Compound	Symmetry	Theory	Density [g/cm³]	Energy above competing phases [meV/atom]
ZnBeO2	I-42d	vdW-DF3-opt2	4.86	39